Calculated properties

| formula | space group | case | method | DOS near EF (about ±0.4 eV) [states/eV per atom] |
|---|---|---|---|---|
| Sc4AgCu2Ga | R-3m | Li substituting for Ag, 1 in 4 | WC | 0.883 |